With HSE06 on r²SCAN+rVV10 geometries, we obtain for polar o-HfO2 with 6.25% of the cations replaced by Nd and 1.56% of the O sites left vacant as compensation (clamped to the polar phase's (111) plane at -2% biaxial strain, in its own lowest orientation, one quasi-random Hf30Nd2O63 cell) (remark: not checked against measurements; 4f levels left out) a highest occupied state relative to that of the polar Pca2_1 film (anion alignment) of -0.01 eV and an E_CBM − E_CBM(polar Pca21 film), aligned at the anions of 0.01 eV.
With HSE06 on r²SCAN+rVV10 geometries, we obtain for polar orthorhombic HfO2 with Ti substituting for 12.5% of the cations (clamped to the polar phase's (001) plane at 0% biaxial strain, in its own lowest orientation, one quasi-random Hf28Ti4O64 cell) (remark: not checked against measurements) a highest occupied state relative to that of the polar Pca2_1 film (anion alignment) of 0.00 eV and an E_CBM − E_CBM(polar Pca21 film), aligned at the anions of 0.00 eV.
With HSE06 on r²SCAN+rVV10 geometries, we obtain for antipolar orthorhombic (Pbca) HfO2 with La on 12.5% of the cation sites and compensating vacancies on 3.12% of the O sites (clamped to the polar phase's (001) plane at +2% biaxial strain, in its own lowest orientation, one quasi-random Hf28La4O62 cell) (remark: not checked against measurements; the polar phase is strongly distorted) a highest occupied state relative to that of the polar Pca2_1 film (anion alignment) of 0.00 eV and an E_CBM − E_CBM(polar Pca21 film), aligned at the anions of 0.01 eV.